According to DFT-PBEsol, Ni (nickel) (Fm-3m) (under (001)[100] shear, all other stress components relaxed) has a strain energy (at 1.4% shear strain) of 1.0 meV/atom, a strain energy (at 3.5% shear strain) of 5.9 meV/atom, a strain energy (at 7% shear strain) of 22.4 meV/atom, a strain energy (at 10.5% shear strain) of 45.9 meV/atom, a strain energy (at 12.2% shear strain) of 58.8 meV/atom and a strain energy (at 14% shear strain) of 71.2 meV/atom.
At the DFT-r2SCAN level, Cu (copper) (Fm-3m) (compressed along the [110] axis, cell otherwise free to relax) shows a strain energy (at 0.8% compressive strain) of 0.4 meV/atom, a strain energy (at 2% compressive strain) of 2.6 meV/atom, a strain energy (at 4% compressive strain) of 11.6 meV/atom and a strain energy (at 6% compressive strain) of 29.3 meV/atom.
At the DFT-r2SCAN level, W (tungsten) (Im-3m) (compressed along the [100] axis, cell otherwise free to relax) shows a strain energy (at 0.8% compressive strain) of 1.5 meV/atom, a strain energy (at 2% compressive strain) of 9.6 meV/atom, a strain energy (at 4% compressive strain) of 39.2 meV/atom, a strain energy (at 6% compressive strain) of 90.4 meV/atom, a strain energy (at 8% compressive strain) of 164.8 meV/atom and a strain energy (at 10% compressive strain) of 261.3 meV/atom.
At the DFT-r2SCAN level, NiAl (nickel monoaluminide) (Pm-3m) (stretched along [100], otherwise unconstrained) shows a strain energy (at 1% tensile strain) of 0.4 meV/atom, a strain energy (at 2.5% tensile strain) of 2.3 meV/atom, a strain energy (at 5% tensile strain) of 8.3 meV/atom, a strain energy (at 7.5% tensile strain) of 17.4 meV/atom, a strain energy (at 10% tensile strain) of 28.7 meV/atom and a strain energy (at 12.5% tensile strain) of 41.5 meV/atom.
At the DFT-r2SCAN level, Al (Fm-3m) (in tension along [110], other stresses relaxed) shows a strain energy (at 1% tensile strain) of 0.6 meV/atom, a strain energy (at 2.5% tensile strain) of 3.2 meV/atom, a strain energy (at 5% tensile strain) of 11.8 meV/atom, a strain energy (at 7.5% tensile strain) of 23.9 meV/atom, a strain energy (at 10% tensile strain) of 37.9 meV/atom and a strain energy (at 12.5% tensile strain) of 52.3 meV/atom.
According to DFT-r2SCAN, TaN (tantalum mononitride) (Fm-3m) (stretched along [111], otherwise unconstrained) (remark: in r2SCAN the structure is unstable, or nearly so, even before it's strained) has a strain energy (at 45% tensile strain) of 1210.1 meV/atom, a strain energy (at 47.5% tensile strain) of 1354.0 meV/atom, a strain energy (at 50% tensile strain) of 1499.5 meV/atom, a strain energy (at 52.5% tensile strain) of 1645.3 meV/atom, a strain energy (at 55% tensile strain) of 1790.3 meV/atom and a strain energy (at 57.5% tensile strain) of 1933.9 meV/atom.
At the DFT-r2SCAN level, AlN (aluminum nitride) (P6_3mc) (wurtzite, uniaxial strain perpendicular to the (11-20) plane, in-plane lattice parameters fixed) shows a strain energy (at 18% tensile strain) of 321.8 meV/atom and a strain energy (at 21% tensile strain) of 415.1 meV/atom.
At the DFT-r2SCAN level, NbN (niobium mononitride) (Fm-3m) (stretched along [111], otherwise unconstrained) (remark: in r2SCAN the structure is unstable, or nearly so, even before it's strained) shows a strain energy (at 30% tensile strain) of 547.9 meV/atom, a strain energy (at 32.5% tensile strain) of 654.1 meV/atom, a strain energy (at 35% tensile strain) of 768.5 meV/atom, a strain energy (at 37.5% tensile strain) of 890.5 meV/atom, a strain energy (at 40% tensile strain) of 1018.9 meV/atom and a strain energy (at 42.5% tensile strain) of 1152.5 meV/atom.
At the DFT-PBEsol level, Fe (iron) (Im-3m) (under (110)[1-11] shear, all other stress components relaxed) shows a strain energy (at 1.4% shear strain) of 0.6 meV/atom, a strain energy (at 3.5% shear strain) of 3.7 meV/atom, a strain energy (at 7% shear strain) of 14.3 meV/atom, a strain energy (at 10.5% shear strain) of 30.9 meV/atom, a strain energy (at 14% shear strain) of 51.3 meV/atom and a strain energy (at 17.5% shear strain) of 73.4 meV/atom.
At the DFT-r2SCAN level, NiSi (Pnma) (MnP-type structure, axes b < a < c, in uniaxial strain normal to (100), lateral lattice held) shows a strain energy (at 1.2% tensile strain) of 1.6 meV/atom, a strain energy (at 3% tensile strain) of 9.6 meV/atom, a strain energy (at 6% tensile strain) of 35.0 meV/atom, a strain energy (at 9% tensile strain) of 73.4 meV/atom, a strain energy (at 12% tensile strain) of 122.3 meV/atom and a strain energy (at 15% tensile strain) of 178.5 meV/atom.
At the DFT-r2SCAN level, an ordered alloy with Sn on 1 of 16 Si sites in Si (Fd-3m) (neutral Si15Sn cell of symmetry F-43m, in shear on (111) along [11-2], other stresses relaxed) shows a strain energy (at 21% shear strain) of 124.8 meV/atom, a strain energy (at 24.5% shear strain) of 160.0 meV/atom, a strain energy (at 28% shear strain) of 197.4 meV/atom, a strain energy (at 31.5% shear strain) of 236.3 meV/atom, a strain energy (at 35% shear strain) of 275.7 meV/atom and a strain energy (at 38.5% shear strain) of 314.7 meV/atom.
At the DFT-r2SCAN level, SiO2 (silicon dioxide) (P3_121) (α-quartz type, equibiaxial tensile strain in the (0001) plane, relaxed along the plane normal) (remark: past the first instability in r2SCAN) shows a strain energy (at 34% biaxial strain) of 1036.4 meV/atom, a strain energy (at 36% biaxial strain) of 1170.6 meV/atom, a strain energy (at 38% biaxial strain) of 1311.8 meV/atom and a strain energy (at 39% biaxial strain) of 1384.4 meV/atom.
According to DFT-r2SCAN, Mo (molybdenum) (Im-3m) (isotropic in-plane tensile strain, (111) orientation, out-of-plane lattice spacing optimized) (remark: past the first instability in r2SCAN) has a strain energy (at 6% biaxial strain) of 135.4 meV/atom, a strain energy (at 8% biaxial strain) of 233.2 meV/atom, a strain energy (at 10% biaxial strain) of 351.7 meV/atom, a strain energy (at 12% biaxial strain) of 487.3 meV/atom, a strain energy (at 14% biaxial strain) of 636.0 meV/atom and a strain energy (at 16% biaxial strain) of 793.8 meV/atom.
At the DFT-r2SCAN level, MoSi2 (I4/mmm) (C11b structure, in biaxial tension in (100), equal strains in the plane, free along its normal) (remark: past the first instability in r2SCAN) shows a strain energy (at 10% biaxial strain) of 326.4 meV/atom, a strain energy (at 12% biaxial strain) of 436.9 meV/atom, a strain energy (at 13% biaxial strain) of 492.9 meV/atom, a strain energy (at 13.5% biaxial strain) of 520.7 meV/atom and a strain energy (at 14% biaxial strain) of 547.8 meV/atom.
At the DFT-r2SCAN level, InP (F-43m) (in uniaxial strain normal to (111), lateral lattice held) shows a strain energy (at 1.2% tensile strain) of 1.5 meV/atom, a strain energy (at 3% tensile strain) of 9.1 meV/atom, a strain energy (at 6% tensile strain) of 34.9 meV/atom, a strain energy (at 9% tensile strain) of 74.6 meV/atom, a strain energy (at 12% tensile strain) of 124.9 meV/atom and a strain energy (at 15% tensile strain) of 181.5 meV/atom.
At the DFT-PBEsol level, Co (cobalt) (P6_3/mmc) (compressed along the [0001] axis, cell otherwise free to relax) shows a strain energy (at 0.8% compressive strain) of 0.8 meV/atom, a strain energy (at 2% compressive strain) of 5.5 meV/atom, a strain energy (at 4% compressive strain) of 23.0 meV/atom, a strain energy (at 6% compressive strain) of 53.6 meV/atom, a strain energy (at 8% compressive strain) of 97.8 meV/atom and a strain energy (at 10% compressive strain) of 154.4 meV/atom.
According to DFT-r2SCAN, Si3N4 (silicon nitride) (P6_3/m) (β-Si3N4 prototype, stretched along [10-10] with all other strains free to relax) has a strain energy (at 1% tensile strain) of 1.1 meV/atom, a strain energy (at 2.5% tensile strain) of 7.0 meV/atom, a strain energy (at 5% tensile strain) of 28.1 meV/atom, a strain energy (at 7.5% tensile strain) of 63.1 meV/atom, a strain energy (at 10% tensile strain) of 111.6 meV/atom and a strain energy (at 12.5% tensile strain) of 172.5 meV/atom.
According to DFT-r2SCAN, SiC (silicon carbide) (P6_3mc) (4H, compression ∥ [0001], uniaxial stress condition) (remark: past the first instability in r2SCAN) has a strain energy (at 24% compressive strain) of 1067.2 meV/atom, a strain energy (at 26% compressive strain) of 1216.1 meV/atom, a strain energy (at 28% compressive strain) of 1369.5 meV/atom and a strain energy (at 30% compressive strain) of 1525.7 meV/atom.
According to DFT-r2SCAN, BAs (boron arsenide) (F-43m) (stretched along [100], otherwise unconstrained) has a strain energy (at 1% tensile strain) of 1.1 meV/atom, a strain energy (at 2.5% tensile strain) of 7.0 meV/atom, a strain energy (at 5% tensile strain) of 27.8 meV/atom, a strain energy (at 7.5% tensile strain) of 61.9 meV/atom, a strain energy (at 10% tensile strain) of 108.7 meV/atom and a strain energy (at 12.5% tensile strain) of 167.3 meV/atom.
At the DFT-r2SCAN level, C (Fd-3m) (in shear on (001) along [110], other stresses relaxed) shows a strain energy (at 1.4% shear strain) of 2.0 meV/atom, a strain energy (at 3.5% shear strain) of 12.7 meV/atom, a strain energy (at 7% shear strain) of 50.2 meV/atom, a strain energy (at 10.5% shear strain) of 111.4 meV/atom, a strain energy (at 14% shear strain) of 193.9 meV/atom and a strain energy (at 17.5% shear strain) of 293.4 meV/atom.
At the DFT-r2SCAN level, ZrB2 (zirconium diboride) (P6/mmm) (structure type AlB2, shear plane (0001), shear direction [1-100], other σ_ij = 0) (remark: past the first instability in r2SCAN) shows a strain energy (at 24.5% shear strain) of 404.6 meV/atom, a strain energy (at 28% shear strain) of 499.8 meV/atom and a strain energy (at 31.5% shear strain) of 594.2 meV/atom.
At the DFT-r2SCAN level, CoSi2 (cobalt disilicide) (Fm-3m) (C1 fluorite lattice, fully relaxed shear along [110] on the (001) plane) shows a strain energy (at 1.4% shear strain) of 0.8 meV/atom, a strain energy (at 3.5% shear strain) of 4.8 meV/atom, a strain energy (at 7% shear strain) of 19.2 meV/atom and a strain energy (at 10.5% shear strain) of 41.4 meV/atom.
According to DFT-r2SCAN, Ta (tantalum metal) (Im-3m) (stretched along [110], otherwise unconstrained) (remark: past the first instability in r2SCAN) has a strain energy (at 10% tensile strain) of 85.0 meV/atom, a strain energy (at 12.5% tensile strain) of 126.8 meV/atom, a strain energy (at 15% tensile strain) of 179.7 meV/atom, a strain energy (at 17.5% tensile strain) of 242.2 meV/atom, a strain energy (at 20% tensile strain) of 311.3 meV/atom and a strain energy (at 22.5% tensile strain) of 386.0 meV/atom.
At the DFT-r2SCAN level, GaN (gallium(III) nitride) (P6_3mc) (wurtzite phase, under pure shear stress on the (0001) plane in the [1-100] direction) shows a strain energy (at 21% shear strain) of 141.8 meV/atom, a strain energy (at 24.5% shear strain) of 188.4 meV/atom, a strain energy (at 28% shear strain) of 238.6 meV/atom, a strain energy (at 31.5% shear strain) of 291.4 meV/atom, a strain energy (at 33.3% shear strain) of 319.0 meV/atom and a strain energy (at 35% shear strain) of 344.7 meV/atom.